Computed values

With r2SCAN-D4//rev-vdW-DF2, we obtain for the sublimation Mn2(C7H12N3)2(C5H5)2(s) → Mn2(C7H12N3)2(C5H5)2(g) (C7H12N3 has SMILES C1CN=C2[N-]CCCN2C1) (crystalline molecular solid, P1̄ symmetry, primitive-cell Z = 1) (remark: the same calculation in rev-vdW-DF2 missed its lab check on differences between like compounds; the crystal's bond lengths may be wrong, to judge by measurements) an energy of sublimation in the static-lattice approximation of 172.5 kJ/mol, a latent heat of sublimation at 298 K of 166.6 kJ/mol and a D4 dispersion correction to the static sublimation energy of 103.4 kJ/mol.
Calculations on the sublimation 1/2 Nb2(OiPr)8(OMe)2(s) → NbC13H31O5(g) (molecular crystal, P1̄, Z = 1 per primitive cell, hypothetical packing taken from the Ta analogue) with rev-vdW-DF2 (remark: this method missed its lab check on differences between like compounds; this functional's sublimation energies depend on the pseudopotentials) yield an energy of sublimation in the static-lattice approximation of 142.7 kJ/mol and a latent heat of sublimation at 298 K of 138.8 kJ/mol.
With r2SCAN-D4//rev-vdW-DF2, we obtain for the sublimation Mg2(C8H11N2)2(tBu)2(s) → Mg2(C8H11N2)2(tBu)2(g) (C8H11N2 has SMILES CC(C)N=Cc1ccc[n-]1) (crystalline molecular solid, P1̄ symmetry, primitive-cell Z = 1) (remark: the same calculation in rev-vdW-DF2 missed its lab check on differences between like compounds) an energy of sublimation in the static-lattice approximation of 152.7 kJ/mol, a latent heat of sublimation at 298 K of 148.2 kJ/mol and a D4 dispersion correction to the static sublimation energy of 94.3 kJ/mol.
With r2SCAN-D4//rev-vdW-DF2, we obtain for solid La(C12H19)3 (C12H19 has SMILES Cc1c(C)c(C)[c-](C(C)C)c1C) (C2/c molecular crystal with 4 formula units in the primitive unit cell) (remark: the same calculation in rev-vdW-DF2 missed its lab check on differences between like compounds) an energy of sublimation in the static-lattice approximation of 152.4 kJ/mol, an estimated sublimation enthalpy ΔH_sub at 298 K (static ΔE_sub − 2RT) of 147.5 kJ/mol and a D4 dispersion correction to the static sublimation energy of 111.2 kJ/mol.
With PBE0-D4//rev-vdW-DF2, we obtain for the solid-to-gas conversion of 1/2 Pt₂(CO)₂Cl₄ into PtCCl₂O (P42/m molecular crystal with 2 formula units in the primitive unit cell) (remark: the same calculation in rev-vdW-DF2 missed its lab check on differences between like compounds) an energy of sublimation in the static-lattice approximation of 173.1 kJ/mol and a latent heat of sublimation at 298 K of 167.6 kJ/mol.
With r2SCAN-D4//rev-vdW-DF2, we obtain for the sublimation 1/2 Mg2(C10H18N2P)4(s) → MgC20H36N4P2(g) (C10H18N2P has SMILES CC(C)(C)c1n[n-]c(C(C)(C)C)p1) (molecular crystal, space group P21/c, 2 formula units per primitive cell, an ordered model of a disordered crystal) (remark: the same calculation in rev-vdW-DF2 missed its lab check on differences between like compounds) an energy of sublimation in the static-lattice approximation of 208.5 kJ/mol and an estimated sublimation enthalpy ΔH_sub at 298 K (static ΔE_sub − 2RT) of 203.6 kJ/mol.
With PBE0-D4//rev-vdW-DF2, we obtain for the sublimation Ga2(C6H15OSi)4H2(s) → Ga2(C6H15OSi)4H2(g) (C6H15OSi has SMILES CC(C)(C)[Si](C)(C)[O-]) (molecular crystal, space group Pbcn, 4 formula units per primitive cell, hypothetical packing copied from the Al analogue) (remark: the same calculation in rev-vdW-DF2 missed its lab check on differences between like compounds) an energy of sublimation in the static-lattice approximation of 135.5 kJ/mol, an estimated sublimation enthalpy ΔH_sub at 298 K (static ΔE_sub − 2RT) of 130.5 kJ/mol and a D4 dispersion correction to the static sublimation energy of 162.8 kJ/mol.
Calculations on solid Os(C10H22N2)O2 (C10H22N2 has SMILES CC(C)(C)[N-]CC[N-]C(C)(C)C) (molecular crystal, space group Pbcn, 4 formula units per primitive cell) with rev-vdW-DF2 (remark: this method missed its lab check on differences between like compounds; this functional's sublimation energies depend on the pseudopotentials) yield an energy of sublimation in the static-lattice approximation of 119.8 kJ/mol, a latent heat of sublimation at 298 K of 115.0 kJ/mol, a crystal dissociation energy into unrelaxed monomers of 123.8 kJ/mol and a molecular relaxation energy (gas-phase minimum minus isolated molecule at its crystal geometry) of -4.0 kJ/mol.
Calculations on the sublimation Hf2(C8H14NO2)2(OiPr)6(s) → Hf2(C8H14NO2)2(OiPr)6(g) (C8H14NO2 has SMILES COCCN=C(C)C=C(C)[O-]) (molecular crystal, P1̄, Z = 1 per primitive cell, hypothetical packing taken from the Zr analogue) with r2SCAN-D4//rev-vdW-DF2 (remark: the same calculation in rev-vdW-DF2 missed its lab check on differences between like compounds) yield an energy of sublimation in the static-lattice approximation of 167.0 kJ/mol, a latent heat of sublimation at 298 K of 164.3 kJ/mol and a D4 dispersion correction to the static sublimation energy of 126.2 kJ/mol.
Calculations on solid Er(C11H20N2)(C11H19N2)3 (C11H20N2 has SMILES CC(C)(C)c1cc(C(C)(C)C)[nH]n1, C11H19N2 has SMILES CC(C)(C)c1cc(C(C)(C)C)[n-]n1) (P21/c molecular crystal with 4 formula units in the primitive unit cell) with r2SCAN-D4//rev-vdW-DF2 (remark: the same calculation in rev-vdW-DF2 missed its lab check on differences between like compounds) yield an energy of sublimation in the static-lattice approximation of 164.7 kJ/mol, an estimated sublimation enthalpy ΔH_sub at 298 K (static ΔE_sub − 2RT) of 159.8 kJ/mol and a D4 dispersion correction to the static sublimation energy of 130.6 kJ/mol.
With r2SCAN+rVV10//rev-vdW-DF2, we obtain for the sublimation Fe2(C9H20N3)2(hmds)2(s) → Fe2(C9H20N3)2(hmds)2(g) (C9H20N3 has SMILES CCN(CC)C(=[N-])N(CC)CC) (P1̄ molecular crystal with 2 formula units in the primitive unit cell) (remark: the same calculation in rev-vdW-DF2 missed its lab check on differences between like compounds; the crystal's bond lengths may be wrong, to judge by measurements) an energy of sublimation in the static-lattice approximation of 193.3 kJ/mol and an estimated sublimation enthalpy ΔH_sub at 298 K (static ΔE_sub − 2RT) of 188.3 kJ/mol.